Calculated properties

Tc on Hf's site in monoclinic HfO2 (P21/c) (charge -2, spin 1/2, about C1 symmetry, nucleus: O with 3 Hf at 2.08 to 2.12 Å, 2.66 Å from the atom with the most spin) was studied in HSE06, where its smallest-magnitude principal value of the ¹⁷O hyperfine tensor equals -27.5 MHz, its intermediate-magnitude principal value of the ¹⁷O hyperfine tensor equals -27.6 MHz, its ¹⁷O HFC principal value Aii (greatest in magnitude) equals -44.5 MHz and its core spin-polarisation contribution to A_iso(¹⁷O) equals 3.94 MHz.
Na on Zn's site next to a vacancy of O in wurtzite ZnO (P63mc) (charge 0, spin 1/2, about Cs symmetry, nucleus: O with 4 Zn at 1.93 to 2.01 Å, 4.6 Å from the atom with the most spin) was studied in HSE06 (remark: this charge is never the stable one), where its smallest-magnitude principal value of the ¹⁷O hyperfine tensor equals -11.2 MHz, its intermediate-magnitude principal value of the ¹⁷O hyperfine tensor equals -11.3 MHz, its ¹⁷O HFC principal value Aii (greatest in magnitude) equals -21.6 MHz and its core spin-polarisation contribution to A_iso(¹⁷O) equals 2.61 MHz.
Cr on Mg's site in MgO (Fm-3m) (charge +2, spin 1, about C2h symmetry, nucleus: O with 1 Cr at 1.98 Å and 5 Mg at 2.12 to 2.27 Å, 1.98 Å from the atom with the most spin, mean of 2 alike) was studied in HSE06, where its smallest-magnitude principal value of the ¹⁷O hyperfine tensor equals -2.52 MHz, its intermediate-magnitude principal value of the ¹⁷O hyperfine tensor equals -2.72 MHz, its ¹⁷O HFC principal value Aii (greatest in magnitude) equals 5.75 MHz and its core spin-polarisation contribution to A_iso(¹⁷O) equals 1.34 MHz.
Within HSE06, N on O's site next to N on O's site in theta-Al2O3 (C2/m) (charge -1, spin 1/2, on the O site with 3 Al at a mean 1.79 Å and the O site with 3 Al at a mean 1.79 Å, about C2h symmetry, nucleus: O with 3 Al at 1.75 to 1.87 Å, 3.04 Å from the atom with the most spin, mean of 2 alike) (remark: this charge is never the stable one) is found to have a smallest-magnitude principal value of the ¹⁷O hyperfine tensor of -0.94 MHz, an intermediate-magnitude principal value of the ¹⁷O hyperfine tensor of -0.96 MHz, a ¹⁷O HFC principal value Aii (greatest in magnitude) of -5.69 MHz and a core spin-polarisation contribution to A_iso(¹⁷O) of 1.12 MHz.
Within HSE06, the Zr_Y–V_Y complex in cubic yttrium sesquioxide (No. 206) (charge -1, spin 1/2, on the Y site with 6 O at a mean 2.28 Å and the Y site with 6 O at a mean 2.28 Å, about C1 symmetry, nucleus: O with 3 Y at 2.28 to 2.40 Å, with the most spin) (remark: this charge is never the stable one) is found to have a smallest-magnitude principal value of the ¹⁷O hyperfine tensor of 84.9 MHz, an intermediate-magnitude principal value of the ¹⁷O hyperfine tensor of 86.0 MHz, a ¹⁷O HFC principal value Aii (greatest in magnitude) of -293 MHz and a core spin-polarisation contribution to A_iso(¹⁷O) of 107 MHz.
Within HSE06, Sn_Zr in monoclinic zirconium(IV) oxide (No. 14) (charge -1, spin 1/2, about C1 symmetry, nucleus: O with 2 Zr at 2.03 to 2.12 Å and 1 Sn at 2.10 Å, 2.1 Å from the atom with the most spin) (remark: this charge is never the stable one) is found to have a smallest-magnitude principal value of the ¹⁷O hyperfine tensor of -65.9 MHz, an intermediate-magnitude principal value of the ¹⁷O hyperfine tensor of -66.5 MHz, a ¹⁷O HFC principal value Aii (greatest in magnitude) of -94.5 MHz and a core spin-polarisation contribution to A_iso(¹⁷O) of 6.68 MHz.
Within HSE06, the Hf_Si–Zr_Si complex in alpha-quartz silicon(IV) oxide (No. 154) (charge -1, spin 1/2, about C1 symmetry, nucleus: O with 2 Si at 1.61 to 1.62 Å, 3.58 Å from the atom with the most spin) (remark: a lower, rearranged state exists) is found to have a smallest-magnitude principal value of the ¹⁷O hyperfine tensor of -13.0 MHz, an intermediate-magnitude principal value of the ¹⁷O hyperfine tensor of -13.1 MHz, a ¹⁷O HFC principal value Aii (greatest in magnitude) of -16.3 MHz and a core spin-polarisation contribution to A_iso(¹⁷O) of 0.44 MHz.
La on Zr's site next to W on Hf's site in HfZrO4 (Pc) (polar orthorhombic phase, Hf and Zr in alternate (001) planes, charge -1, spin 1, about C1 symmetry, nucleus: O with 1 W at 2.06 Å, 2 Zr at 2.14 to 2.25 Å and 1 Hf at 2.26 Å, 2.06 Å from the atom with the most spin) was studied in HSE06, where its smallest-magnitude principal value of the ¹⁷O hyperfine tensor equals -0.66 MHz, its intermediate-magnitude principal value of the ¹⁷O hyperfine tensor equals -4.48 MHz, its ¹⁷O HFC principal value Aii (greatest in magnitude) equals 6.06 MHz and its core spin-polarisation contribution to A_iso(¹⁷O) equals 2.06 MHz.
P on Si's site next to interstitial H in ZrSiO4 (I41/amd) (charge -1, spin 1/2, about C1 symmetry, nucleus: O with 1 Si at 1.61 Å and 2 Zr at 2.20 to 2.22 Å, 2.22 Å from the atom with the most spin) was studied in HSE06 (remark: this charge is never the stable one), where its smallest-magnitude principal value of the ¹⁷O hyperfine tensor equals 2.88 MHz, its intermediate-magnitude principal value of the ¹⁷O hyperfine tensor equals 7.16 MHz, its ¹⁷O HFC principal value Aii (greatest in magnitude) equals 7.55 MHz and its core spin-polarisation contribution to A_iso(¹⁷O) equals 0.33 MHz.